DFT results

VS (P-6m2)
functional: PBEsol
Debye temperature from elastic constants: 697.8 K